Simulation summary

MnFe<sub>3</sub>B<sub>4</sub> (Pmm2, no. 25), neutral antisite Mn on the Fe sublattice (Mn<sub>Fe</sub>) (site 2 of 3), 32-atom simulation cell
functional: PBEsol+DMFT
largest lasting moment of a d shell in the paramagnet: 1.613 μB
largest instantaneous moment of a d shell: 2.392 μB

Co3GaAl2Zn (C2/m)
functional: PBEsol+DMFT
largest lasting moment of a d shell in the paramagnet: 0.226 μB
largest instantaneous moment of a d shell: 1.332 μB
mass enhancement of the quasiparticles: 1.477

CrIr4, (110) film, about 8 Å thick ({210} on the underlying cubic axes)
functional: PBEsol+DMFT
largest lasting moment of a d shell in the paramagnet: 1.034 μB
largest instantaneous moment of a d shell: 2.300 μB
mass enhancement of the quasiparticles: 1.361

RhZn (Pm-3m), (110) surface, 14.7 Å film
functional: PBEsol+DMFT
largest lasting moment of a d shell in the paramagnet: 0.156 μB
largest instantaneous moment of a d shell: 1.092 μB
mass enhancement of the quasiparticles: 1.228

gamma2-Mn<sub>5</sub>Al<sub>8</sub> (R3m, no. 160)
functional: PBEsol+DMFT
largest lasting moment of a d shell in the paramagnet: 2.317 μB
largest instantaneous moment of a d shell: 2.852 μB

CoNi5S8 (I-4m2)
functional: PBEsol+DMFT
largest lasting moment of a d shell in the paramagnet: 0.253 μB
largest instantaneous moment of a d shell: 1.545 μB

PdNi<sub>7</sub> (R-3m, no. 166)
functional: PBEsol+DMFT
largest lasting moment of a d shell in the paramagnet: 0.417 μB
largest instantaneous moment of a d shell: 1.044 μB

triclinic BiTaO<sub>4</sub>, substitutional Ni on the Ta site (Ni<sub>Ta</sub>) (site 1 of 2), substituted fraction x = 1/4
functional: PBEsol+DMFT
largest lasting moment of a d shell in the paramagnet: 0.106 μB
largest instantaneous moment of a d shell: 1.210 μB

Mo<sub>2</sub>Ir<sub>5</sub>Pt (Amm2, no. 38)
functional: PBEsol+DMFT
largest lasting moment of a d shell in the paramagnet: 0.099 μB
largest instantaneous moment of a d shell: 1.764 μB

Cr<sub>7</sub>Ge (R-3m, no. 166), close dopant pair
functional: PBEsol+DMFT
largest lasting moment of a d shell in the paramagnet: 0.176 μB
largest instantaneous moment of a d shell: 1.944 μB

BaRu2AsP (I4mm)
functional: PBEsol+DMFT
largest lasting moment of a d shell in the paramagnet: 0.051 μB
largest instantaneous moment of a d shell: 1.450 μB

Li2MgMnF6 (R3)
functional: PBEsol+DMFT
largest lasting moment of a d shell in the paramagnet: 4.918 μB
largest instantaneous moment of a d shell: 4.926 μB

La<sub>2</sub>FeGe<sub>4</sub>(010) slab (Amm2, no. 38), slab thickness = 8.7 Å
functional: PBEsol+DMFT
largest lasting moment of a d shell in the paramagnet: 1.194 μB
largest instantaneous moment of a d shell: 2.009 μB
mass enhancement of the quasiparticles: 1.721

Ti11PbAl4O2 (P4mm), middle pair
functional: PBEsol+DMFT
largest lasting moment of a d shell in the paramagnet: 0.277 μB
largest instantaneous moment of a d shell: 1.663 μB

TiNbRuAl5 (P4/mmm)
functional: PBEsol+DMFT
largest lasting moment of a d shell in the paramagnet: 0.185 μB
largest instantaneous moment of a d shell: 1.729 μB
mass enhancement of the quasiparticles: 1.138

Ru<sub>3</sub>CoRh<sub>2</sub>Al<sub>6</sub> (Cmmm, no. 65)
functional: PBEsol+DMFT
largest lasting moment of a d shell in the paramagnet: 0.177 μB
largest instantaneous moment of a d shell: 1.382 μB

V<sub>2</sub>Te<sub>3</sub> (R-3, no. 148)
functional: PBEsol+DMFT
remark: not the ground state
largest lasting moment of a d shell in the paramagnet: 2.173 μB
largest instantaneous moment of a d shell: 2.666 μB
mass enhancement of the quasiparticles: 4.287

Ag2MnSnS4 (I-4), Al substituting for Sn, 1 in 4
functional: PBEsol+DMFT
largest lasting moment of a d shell in the paramagnet: 4.686 μB
largest instantaneous moment of a d shell: 4.723 μB

CuInCrS<sub>4</sub> (Imma, no. 74), substitutional Fe on the Cu site (Fe<sub>Cu</sub>), substituted fraction x = 1/4
functional: PBEsol+DMFT
largest lasting moment of a d shell in the paramagnet: 3.226 μB
largest instantaneous moment of a d shell: 3.332 μB

NbMn<sub>4</sub>In (F-43m, no. 216)
functional: PBEsol+DMFT
largest lasting moment of a d shell in the paramagnet: 2.986 μB
largest instantaneous moment of a d shell: 3.333 μB

ZrNbSb(001) slab (I4/mmm, no. 139), slab thickness = 7.4 Å
functional: PBEsol+DMFT
largest lasting moment of a d shell in the paramagnet: 0.101 μB
largest instantaneous moment of a d shell: 1.684 μB
mass enhancement of the quasiparticles: 1.050

CrGaAl<sub>2</sub> (I4/mmm, no. 139), substitutional Fe on the Cr site (Fe<sub>Cr</sub>), substituted fraction x = 1/8
functional: PBEsol+DMFT
largest lasting moment of a d shell in the paramagnet: 1.832 μB
largest instantaneous moment of a d shell: 2.563 μB

CrCo<sub>3</sub>(0001) slab (P6<sub>3</sub>/mmc, no. 194), slab thickness = 7.8 Å
functional: PBEsol+DMFT
largest lasting moment of a d shell in the paramagnet: 1.313 μB
largest instantaneous moment of a d shell: 2.577 μB
mass enhancement of the quasiparticles: 1.888

FeCr<sub>2</sub>Se<sub>4</sub>(010) slab (C2/m, no. 12), slab thickness = 7.2 Å
functional: PBEsol+DMFT
largest lasting moment of a d shell in the paramagnet: 3.464 μB
largest instantaneous moment of a d shell: 3.686 μB